compound, space group, functional, remark, longitudinal speed of sound in a polycrystal [km/s], transverse speed of sound in a polycrystal [km/s], elastic Debye temperature [K]
V-Ni compound VNi₇, Fm-3m, DFT (LDA), doubtful, 6.575, 3.421, 525.2